First-principles data

PET-OMat-S (machine-learned potential) predicts that wurtzite CdTe [P63mc] has a lowest optical phonon at the zone centre (negative if imaginary) of 28.05 cm⁻¹.
PET-OMAD-S (machine-learned potential) predicts that K3Sb [P63/mmc] (at 1.5 GPa) (remark: without LO-TO splitting) has a highest zone-center phonon frequency of 151 cm-1.
r²SCAN+D3(BJ)-ATM gives LaNbO4 [P-4m2] (on the lattice of YNbO4) a hole mass (harmonic mean over directions) of 1.184 m_e.
DFT (LDA) predicts that Cu2HgSiTe4 [Aem2, orthorhombic] has a volume of 27.1 Å³/atom.
DFT-PBE predicts that Y2CrB2 [P42/mnm] has a volume of 17.0 Å³/atom.
DFT-PBE predicts that LaTiPb [P63/mmc, hexagonal] has a volume of 26.3 Å³/atom.
DFT (LDA) predicts that a 2D form of Ge2PBr (-2.4% in-plane biaxial strain) has an ionization energy of 5.77 eV.
DFT-r2SCAN predicts that Ag5PdSn2 [Pm, monoclinic] has a formation energy of -0.07 eV/atom.
DFT-HSE06 gives ordered W0.5Mo0.5S1.25Se0.75 [P3m1, trigonal] (ε_biax = +1.2% in the (0001) plane) a calculated band gap of 0.49 eV.
rev-vdW-DF2 gives CrNiAs2Se6 [C2, monoclinic] a shortest distance from Ni to its first shell of neighbours of 2.420 Å and a longest distance from Ni to its first shell of neighbours of 2.440 Å.
DFT-PBE predicts that ordered W0.5Mo0.5N [P-3m1, trigonal] (remark: doubtful: the cells may differ in a second way, such as a distortion that only some of them made, so their differences needn't come from the stated change) has a density of states within about 0.4 eV of the Fermi level of 0.460 states/eV per atom.
PET-OMat-S (machine-learned potential) predicts that Cs3KRb2Cl3Br3 [Cmm2] (+1.2% biaxial strain in the (010) plane) has an energy relative to the unstrained cell of 0.768 meV/atom and a mean in-plane stress, positive in tension of 0.270 GPa.
MS2 gives RuNi2Cd [Fm-3m, cubic] a formation energy of 0.33 eV/atom.
SevenNet-l3i5 (machine-learned potential) predicts that CdNi2Si [P63/mmc, hexagonal] has a lowest optical phonon at the zone centre (negative if imaginary) of 82.88 cm⁻¹.
r²SCAN+rVV10 gives In2B3N3As2 [R3m] (at 3 GPa) a calculated band gap of 0.00 eV.
DFT-r2SCAN predicts that hafnium oxide [C2/m, monoclinic] (ε_biax = -1.6% in the (100) plane) has an energy relative to the unstrained cell of 6.947 meV/atom and a mean in-plane stress, positive in tension of -4.725 GPa.
DFT-PBE predicts that GaAlPBi [Pm] has a density of 5.247 g/cm³ and a mean distance to the nearest neighbour of 2.489 Å.
HSE06@PBE gives Mg2HfSnO6 [I4/m] a calculated smallest direct gap of 3.866 eV.
DFT-PBE gives Mg7Ti [P-6m2, hexagonal] a calculated band gap of 0.00 eV.
DFT (LDA) predicts that ScZnGaO4 [R3m] (on the lattice of ScZnInO4) has a calculated band gap of 1.34 eV.
SevenNet-0+D3(BJ) (machine-learned potential) gives CuNbO3 [R-3c, rhombohedral] a shear modulus (Hill average) of 51.55 GPa, a Young's modulus (Hill average) of 142.9 GPa, an elastic constant C11 of 319.6 GPa, an elastic constant C12 of 209.3 GPa, an elastic constant C13 of 165.7 GPa and an elastic constant C33 of 226.5 GPa.
DFT-PBEsol predicts that erbium [Fm-3m, cubic] (-1.6% [001] uniaxial strain) has a density of 9.182 g/cm³, a mean distance to the nearest neighbour of 3.484 Å, a shortest distance from Er to its first shell of neighbours of 3.484 Å, a longest distance from Er to its first shell of neighbours of 3.525 Å and a mean transverse strain of 0.707 %. Measurements on unstrained Er (P63/mmc) find a density of 9.066 g/cm³ (298 K).
DFT (LDA) gives ordered W0.5Mo0.5SSe [P-6m2, hexagonal] (ε_biax = -1.5% in the (0001) plane) an energy relative to the unstrained cell of 7.640 meV/atom and a mean in-plane stress, positive in tension of -4.369 GPa.
DFT-PBEsol gives Au4CuIn2Sn [Pmm2, orthorhombic] a volume of 19.3 Å³/atom.